First-principles data

Task: estimate the r²SCAN+SOC result for BaBiFS$_2$ (No. 129).
Answer: theoretical energy gap 0.6 eV